Task: estimate the DFT-r2SCAN result for an O atom (bonded to 1 Ga and 2 Zn; 3.04 Å from the defect) at an O vacancy holding one H (charge +1; as H on metal; the missing O was bonded to 1 In and 2 Ga; nearest metals Ga at 1.7 Å, In at 2.7 Å, Ga at 2.9 Å, Ga at 3.0 Å and Zn at 3.1 Å) in amorphous In-Ga-Zn oxide (In:Ga:Zn = 1:2:1) (remark: not checked against measurements; a learned potential made the glass; without the cell's charged background, about 0.2 eV higher per unit of positive charge; with the core hole its sign may differ).
Answer: initial-state O 1s binding-energy shift (relative to its element's mean in the defect-free film) -0.30 eV and initial-state O 1s binding-energy shift (relative to the same atom without the defect) -0.07 eV

Q: What does PBEsol ΔSCF on r2SCAN+rVV10 geometries give for an F atom (in F4Mo; bonded to Mo, and to Si of the surface) of reacted MoF6 (split into F3Mo (on N) and 3 × F (on Si)) on bare β-Si3N4(0001) (coverage 0.67 per nm²) (remark: its lab check passed, but had no case like this; the surface is metastable, as it has a lower form; other products may be lower)?
A: The core-level F 1s binding energy (from the vacuum level of the adsorbate-free surface, calibrated to one measured line) is 692.55 eV.

Q: What does DFT-HSE06 give for O interstitial near the amorphous HfO2/amorphous In2O3 interface (1.7 Å into the amorphous HfO2 from interface 2, bonded to 2 In + 1 O at charge +2, bonded to 2 Hf + 1 In at charge -2) (remark: one site in one model; a metastable level; not converged with the cell's size; its depth differs with its charge; this method missed its lab check)?
A: The transition level above valence band of amorphous In2O3 (+2/+1) is 1.66 eV, the transition level below conduction band of amorphous In2O3 (+2/+1) is 0.38 eV, the transition level above valence band of amorphous HfO2 (+2/+1) is 1.67 eV, the transition level below conduction band of amorphous HfO2 (+2/+1) is 3.89 eV, the transition level above valence band of amorphous In2O3 (+1/0) is 1.49 eV and the transition level below conduction band of amorphous In2O3 (+1/0) is 0.55 eV.

Q: What does HSE06 ΔSCF on r2SCAN+rVV10 geometries give for a Ga atom (bonded to 3 C, and to O of the surface) of intact adsorbed GaEt3 on hydroxylated monoclinic ZrO2(-111), with 4.5 bridging OH per nm² (coverage 0.75 per nm²) (remark: not checked against measurements; a bond of the surface opens)?
A: The core-level Ga 2p3/2 binding-energy shift (relative to Ga bonded to 3 C in gaseous GaEt3) is -2.16 eV.

Q: What does RPBE + transition-state theory with a kT/h prefactor give for a Ge DB backed by three O atoms near the Ge(001)/GeO2 interface (3.7 Å into the amorphous GeO2 from interface 2, total charge 0, reaction: Ge-H + NH3 → Ge-NH2 + H2) (remark: one path at one site in one model; the bonds that change differ from those named; more than one step, with one saddle converged; not checked against measurements)?
A: The log10 of the zero-point-corrected forward rate per second (at 125 °C) is -4.7 and the log10 of the zero-point-corrected forward rate per second (at 400 °C) is 2.7.

Q: What does r2SCAN on HSE06 geometries give for Te on P's site next to a vacancy of Ga in zinc-blende GaP (space group F-43m) (charge +1, spin 3/2, about C3v symmetry, nucleus: Ga with 3 P at 2.34 to 2.35 Å and 1 Te at 2.68 Å, 4.58 Å from the atom with the most spin, mean of 3 alike) (remark: the ground state is unsure)?
A: The net spin on the atom (in its Voronoi cell) is 0.029 electrons.

Task: estimate the HSE06 on r2SCAN geometries result for an O atom (bonded to 1 Ga and 2 Zn; to 1 Ga and 3 Zn without the defect; 1.98 Å from the defect) at interstitial H (charge -1; as a hydroxyl; nearest metals Zn at 2.5 Å, Ga at 2.5 Å, Zn at 2.6 Å, Zn at 2.7 Å and Zn at 3.0 Å) in a-GaZnO (Ga:Zn = 1:2) (remark: such values missed their lab check; a learned potential made the glass; metals trap two of the electrons, and in HSE06 such forms are almost never as stable as charge +1; includes a lasting rearrangement of the glass).
Answer: quadrupole coupling C_Q of ¹⁷O 4.69 MHz

Q: What does DFT-r2SCAN give for the complex formed by silicon at the indium position and gallium at the indium position (SiIn–GaIn) in bixbyite In2O3 (space group Ia-3, #206) (charge +1, on the In site with 6 O at 2.13 to 2.23 Å, atom: Si with 4 O at 1.67 to 1.70 Å, part of the defect)?
A: The Bader charge of Si (ground state) is 3.19 e.

Task: estimate the r2SCAN+rVV10 on r2SCAN geometries result for an extra Co atom in amorphous Si4O5N2 (Fermi level at mid-gap) (remark: not checked against measurements; a learned potential made the glass; charge or spin leaves the guest in some cells).
Answer: most stable charge state 0.00 e

Q: What does HSE06 on r2SCAN geometries give for an In atom (bonded to 6 O; 3.71 Å from the defect) at interstitial H (charge -1; as H on metal; nearest metals Zn at 1.7 Å, In at 1.9 Å, In at 2.7 Å, In at 3.3 Å and Ga at 3.3 Å) in In-Ga-Zn oxide (amorphous, 5:1:3 metal atomic ratio) (remark: such values missed their lab check, which had only other elements; a learned potential made the glass; usually not the lowest form at this charge)?
A: The quadrupole coupling C_Q of ¹¹⁵In is 62 MHz.

Q: What does r2SCAN+rVV10//rev-vdW-DF2 give for the reaction AlH2(Cp)* → AlH2* + (Cp)* on Al/Cu-terminated θ-CuAl2(101) (remark: the same calculation in rev-vdW-DF2 missed its lab check; no saddle was found on the path)?
A: The energy of the proposed path's top above the adsorbed reactant is 0.47 eV and the energy of the proposed path's top relative to the gas-phase reactant is -1.33 eV.

Task: estimate the r2SCAN+rVV10 result for the band of the skeletal bend at CH bonded to two C and Ru (mixed with the bend of CH bonded to two C and Ru; the highest in wavenumber of 4 such; 2 modes per cell) at the reacting site after the step RuCp2 → C10H9Ru* + H* (RuCp2 dissociates at a C-H bond of a ring) on Ru(0001) with no preadsorbed species (1.0 nm² cell) (remark: not checked against measurements; the product may have lower forms).
Answer: infrared intensity (per cell, field normal to the surface) 0.1 km/mol

Q: What does DFT-HSE06 give for interstitial H in amorphous In-Sn-O with an In/Sn atomic ratio of 9/1 (mean over sites) (remark: a learned potential made the glass; not checked against measurements; the RPA puts such levels lower in energy)?
A: The transition level below conduction band (+1/-1, counting only the hydride at -1) is -1.50 eV.

Task: estimate the r2SCAN+rVV10 result for the band of the rock of CH3 bonded to Ga (the 3rd highest in wavenumber of 3 such; one mode per cell) at the reacting site after the step GaMe3 → GaMe2* + Me* on Ir(111) with no preadsorbed species (1.0 nm² cell) (remark: not checked against measurements; the product may have lower forms).
Answer: infrared intensity (per cell, field normal to the surface) 0.0 km/mol

Task: estimate the harmonic transition-state theory on r2SCAN+rVV10//rev-vdW-DF2 result for the elementary step Al(N(CH3)2)3(a) + CuCl(a) → Al(N(CH3)2)3Cl(a) + Cu(a) on Al/Cu-terminated η2-CuAl (001) (axes b < c < a) (remark: the same calculation in rev-vdW-DF2 missed its lab check on barriers).
Answer: log10 of the forward rate constant in s⁻¹ (200 °C, per site at unit coverages) -1.3, log10 of the forward rate constant in s⁻¹ (300 °C, per site at unit coverages) 1.0, log10 of the forward rate constant in s⁻¹ (400 °C, per site at unit coverages) 2.6 and log10 of the backward rate constant in s⁻¹ (300 °C, per site at unit coverages) 4.1

Q: What does r2SCAN ΔSCF give for an In atom (neighbours O at 2.01, 2.02, 2.11, 2.12 and 2.45 Å; nearest metal Ga at 3.04 Å) in a-InGaO (In:Ga = 1:1) (defect-free, quenched sample 7) (remark: not checked against measurements; a learned potential made the glass)?
A: The core-level In 3d binding-energy shift (relative to its element's mean in the defect-free film) is 0.06 eV.

Q: What does r2SCAN molecular dynamics give for the recoil ejection of S from the surface of clean Cu(110) surface after addition of 11.2 S/nm² (kick along the outward normal to the S atom, which has 4 S-Cu bonds to the surface and is outermost, 0.72 nm² cell at 0 K) (remark: this method missed its lab check on differences between elements' cohesive energies; from the kinematics of one elastic head-on hit from behind, so not a sputtering threshold)?
A: The minimum He ion energy to give the threshold recoil is 15.7 eV, the minimum Ne ion energy to give the threshold recoil is 6.54 eV, the minimum Ar ion energy to give the threshold recoil is 6.28 eV, the minimum Kr ion energy to give the threshold recoil is 7.75 eV, the minimum Xe ion energy to give the threshold recoil is 9.84 eV and the minimum electron energy to give the threshold recoil is 83.8 keV.

Q: What does harmonic transition-state theory on RPBE//rev-vdW-DF2 give for the reaction Si2H6* → 2 SiH3* on Ni/Si-terminated NiSi(111) precovered with 1.3 iPr-amd per nm² (1.54 nm² cell, iPr-amd: N,N'-diisopropylacetamidinate) (remark: an adsorbed state may be short-lived; the reactant is unbound in this method, so this means little)?
A: The log10 of the forward rate constant in s⁻¹ (200 °C) is -1.2, the log10 of the forward rate constant in s⁻¹ (300 °C) is 0.8 and the log10 of the forward rate constant in s⁻¹ (400 °C) is 2.2.

Q: What does HISS give for C on O's site in alpha-Al2O3 (space group R-3c) (net spin 0 μB at charge +6 and 1 μB at charge +5, in a metastable form at charge +5) (remark: it has rearranged away from the named sites; one charge is never the lowest (negative U); the same atoms are lower as another defect; an unsure charge correction; such barriers missed their lab check, and real ones can be far lower)?
A: The Marcus capture barrier (electron capture at charge +6) is 2.17 eV, the classical capture barrier from the configuration-coordinate curves (hole capture at charge +5) is 0.33 eV and the Marcus capture barrier (hole capture at charge +5) is 0.25 eV.

Q: What does rev-vdW-DF2 give for an ordered monolayer of the thiol C18H38S (R-SH → RS* + H*, R = octadecyl, H* on a surface anion) on bare hexagonal La2O3(0001) (3.74 molecules per nm², 2 per cell) (remark: this kind of calculation missed its lab check; includes a rearrangement of the surface)?
A: The monolayer thickness (from the uncoated surface's top atom to the molecules', not counting H) is 17.4 Å.

Q: What does DD-PBE0 on HSE06 geometries give for B on Mg's site next to N on O's site in MgO (space group Fm-3m) (charge -1, spin 1/2, about Cs symmetry, nucleus: O with 5 Mg at 1.95 to 2.05 Å, 2.81 Å from the atom with the most spin) (remark: this charge is never the stable one)?
A: The isotropic ¹⁷O hyperfine coupling a is -31.6 MHz, the axial ¹⁷O hyperfine coupling b (A∥ = a + 2b) is -4.34 MHz, the quadrupole coupling eQVzz/h of ¹⁷O is 1.73 MHz and the net spin on the atom (in its Voronoi cell) is 0.036 electrons.

Q: What does transition-state theory with Eckart tunneling on ωB97M-V//ωB97X-D3(BJ) give for the vapor-phase ligand metathesis of Mo(CH2CHCH2)4 with AlH3 giving MoH(CH2CHCH2)3 and AlH2(CH2CHCH2) (remark: not checked against measurements; a lower saddle may exist; one step's saddle wasn't found in DFT; the pair may be trapped as a complex)?
A: The log10 of the reaction probability per collision (100 °C, high-pressure limit) is -7.3, the log10 of the reaction probability per collision (200 °C, high-pressure limit) is -6.5, the log10 of the reaction probability per collision (300 °C, high-pressure limit) is -6.0 and the log10 of the reaction probability per collision (400 °C, high-pressure limit) is -5.6.

Task: estimate the ωB97M-V/C-PCM//B3LYP-D4 result for neutral Si–Ge bond hydrolysis in SiH2(GeH3)–GeH3 (SiGe cluster model) in water (6 further explicit waters, in pure water, associative path) (remark: this method missed its lab check; the change with temperature is unreliable; ωB97M-V's barriers for Ge and SiGe are far above those from measured etch rates).
Answer: log10 of the Eyring rate per bond in s⁻¹ (80 °C, in pure water) -5.3 and log10 of the Eyring rate per bond in s⁻¹ (160 °C, in pure water) -3.6

Q: What does RPBE ΔSCF on r2SCAN+rVV10 geometries give for a C atom (in C9H15Pt; bonded to 3 H and Pt; 5.8 Å above the adsorbate-free surface's top heavy atom; one of 2 alike) of the adsorbed product of the step Pt(MeCp)Me3 → C9H15Pt* + H* (Pt(MeCp)Me3 dissociates at a C-H bond of the ring's methyl) on bare (111)-oriented platinum surface (coverage 0.94 per nm²) (remark: not checked against measurements; the program warned about the relaxation's electronic state; the product may have lower forms; a charge-transfer final state, so the main line may lie higher)?
A: The core-level C 1s binding-energy shift (relative to C bonded to 3 H and Pt in gaseous Pt(MeCp)Me3, after adding the adsorbate-free surface's work function) is 0.19 eV.